First-principles data

With r²SCAN, we obtain for BaScCo3 (space group R3m) a density of 4.80 g/cm³, an energy above competing phases of 427 meV/atom, a cohesive energy of 3.79 eV/atom and a states at Fermi level of 0.82 per eV per atom.

Calculations on GaSiSb (space group Imm2) with r2SCAN+rVV10 yield a density of 4.79 g/cm³, an energy above competing phases of 88 meV/atom and a cohesive energy of 3.60 eV/atom.

Calculations on Mn2ZnAl (space group I4/mmm) with r²SCAN yield a density of 6.16 g/cm³, an energy above competing phases of 33 meV/atom, a cohesive energy of 3.07 eV/atom and a states at Fermi level of 0.56 per eV per atom.

Calculations on Nb3Pd4C3 (space group Pbcm) with r²SCAN yield a density of 9.59 g/cm³, an energy above competing phases of 96 meV/atom, a cohesive energy of 6.21 eV/atom and a states at Fermi level of 0.75 per eV per atom.

Calculations on Cr2IrSe5 (space group P21/m) with r2SCAN+rVV10 yield a density of 7.25 g/cm³, an energy above competing phases of 14 meV/atom and a cohesive energy of 4.24 eV/atom.

With r²SCAN, we obtain for Fe2CoCu (space group P4/mmm) a density of 8.32 g/cm³, an energy above competing phases of 154 meV/atom, a cohesive energy of 4.46 eV/atom and a states at Fermi level of 0.53 per eV per atom.

Calculations on orthorhombic lanthanum vanadium trioxide with r2SCAN+U yield a density of 6.50 g/cm³.

With r2SCAN+rVV10, we obtain for Cu2NiWS5 (space group P1) a density of 5.50 g/cm³, an energy above competing phases of 105 meV/atom, a cohesive energy of 4.55 eV/atom and a states at Fermi level of 0.52 per eV per atom.

In experiments on Hf3N4 (cubic (c-Hf3N4), I-43d), the density is 13.06 g/cm³. Calculations on trihafnium tetranitride (space group Pnma) with r²SCAN yield a density of 10.63 g/cm³ and a cohesive energy of 7.29 eV/atom.

With optB86b-vdW, we obtain for YZn2AlSe5 (space group R3m) a density of 4.77 g/cm³ and an energy above competing phases of 99 meV/atom.

Calculations on MgMn3Te6 (space group P-31c) with r²SCAN yield a density of 5.78 g/cm³, an energy above competing phases of 74 meV/atom, a cohesive energy of 3.01 eV/atom and a states at Fermi level of 0.41 per eV per atom.

Calculations on NbRuWTe6 (space group P-1) with r2SCAN+rVV10 yield a density of 8.06 g/cm³, an energy above competing phases of 20 meV/atom, a cohesive energy of 4.44 eV/atom and a states at Fermi level of 0.18 per eV per atom.

Calculations on double perovskite Ba2MgMoO6 with r²SCAN yield a density of 6.14 g/cm³, an energy above competing phases of -38 meV/atom and a cohesive energy of 5.74 eV/atom.

Calculations on CaIn4S5 (space group Imm2) with r2SCAN+rVV10 yield a density of 4.83 g/cm³, an energy above competing phases of 99 meV/atom, a cohesive energy of 3.78 eV/atom and a states at Fermi level of 0.08 per eV per atom.

With r2SCAN+rVV10, we obtain for In5BiSe (space group P21/m) a density of 7.20 g/cm³, an energy above competing phases of 48 meV/atom, a cohesive energy of 2.79 eV/atom and a states at Fermi level of 0.34 per eV per atom.

With r²SCAN, we obtain for WNiSi (space group Pnma) a density of 11.95 g/cm³, a cohesive energy of 6.12 eV/atom and a states at Fermi level of 0.308 per eV per atom.

Calculations on NiMo2O7 (space group Pc) with r2SCAN+U+rVV10 yield a density of 5.33 g/cm³ and an energy above competing phases of 37 meV/atom.

With r²SCAN, we obtain for LuOsPd (space group Imma) a density of 14.79 g/cm³, an energy above competing phases of 185 meV/atom, a cohesive energy of 6.01 eV/atom and a states at Fermi level of 0.59 per eV per atom.

With HSEsol, we obtain for Bi2Cu4Te3Se2 (space group R-3m) a density of 7.62 g/cm³ and an energy above competing phases of 33 meV/atom.

Calculations on CuMgGe3N5 (space group P21) with r2SCAN+rVV10 yield a density of 5.52 g/cm³, an energy above competing phases of 60 meV/atom and a cohesive energy of 4.57 eV/atom.

Experiment gives CrS (P63/mmc) a density of 4.85 g/cm³ (hexagonal). Experiment gives CrS (phase not stated) a cohesive energy of 824 kJ/mol (heats of formation). With r²SCAN, we obtain for chromous sulfide (space group P63/mmc) a density of 4.37 g/cm³, an energy above competing phases of 27 meV/atom, a cohesive energy of 4.09 eV/atom and a states at Fermi level of 0.40 per eV per atom.

Calculations on Mn2CoZn (space group P4/mmm) with r²SCAN yield a density of 7.36 g/cm³, an energy above competing phases of -9 meV/atom, a cohesive energy of 3.36 eV/atom and a states at Fermi level of 0.24 per eV per atom.

Calculations on Rh2WO7 (space group P-1) with r2SCAN+rVV10 yield a density of 7.78 g/cm³, an energy above competing phases of 75 meV/atom, a cohesive energy of 5.46 eV/atom and a states at Fermi level of 0.28 per eV per atom.

Calculations on Ca2Pd2Te (space group R-3m) with r²SCAN yield a density of 5.45 g/cm³, an energy above competing phases of 166 meV/atom and a cohesive energy of 3.96 eV/atom.